First-principles data

MnPt₅Ga₄ [No. 123]
functional: DFT-r2SCAN
total magnetic moment per atom: 0.43 μ_B/atom

Mn2PtPdNi2 [P4/mmm]
functional: r2SCAN+SOC
total magnetic moment per atom: 1.67 μ_B/atom